Compound & Space group & Functional & Volume per atom [Å³ per atom] \\
\hline
BeVSiO4 & Cmcm & r²SCAN+U & 9.4 \\
Na2HfTeO6 & P2_1/c & HSE06 & 11.8 \\